Simulation summary

We ran PBEsol on HSE06 geometries on Nb on Hf's site next to Si on Hf's site in monoclinic HfO2 (space group P21/c) (charge 0, spin 1/2, about C1 symmetry, nucleus: Nb with 7 O at 2.01 to 2.27 Å, part of the defect and with the most spin) (remark: transition-metal guests' couplings missed their lab check; much of the isotropic part may be the PAW potential's error; the PAW potential put a test molecule's isotropic part far off; the orbital term is left out, and may be large) and found that its isotropic ⁹³Nb hyperfine coupling a is -141 MHz. When Nb substituting for Zr next to F at an interstitial site in monoclinic ZrO<sub>2</sub> (space group No. 14) (charge -2, spin 1, about C1 symmetry, nucleus: Nb with 7 O at 2.07 to 2.35 Å, part of the defect and with the most spin) is calculated with DD-PBE0 on HSE06 geometries (remark: transition-metal guests' couplings missed their lab check; much of the isotropic part may be the PAW potential's error; the PAW potential put a test molecule's isotropic part far off; the orbital term is left out, and may be large), the isotropic ⁹³Nb hyperfine coupling a is -218 MHz.